Computed values

- Cu diffusion along the coincidence interface of Ru(0001) with Si-terminated 3C-SiC(111), matched at 4:3 surface cells, rotated by 30°, SiC strained by 1.4% and 1.4%: DFT (r2SCAN) (remark: this method missed its lab check; an idealized interface) energy difference between substitutional Cu and the most stable state of Cu there 0.00 eV, energy of the Cu–vacancy complex on Ru sites above the most stable Cu configuration there 1.72 eV
- Cu diffusion along the coincidence interface of Ru(0001) with Ta-terminated WC-type TaN(0001), 16:13 coincidence cell, rotation angle 13.9°, TaN strained by 2.2% and 2.2%: RPBE (remark: the same calculation in r2SCAN missed its lab check; an idealized interface) energy difference between substitutional Cu and the most stable state of Cu there 0.00 eV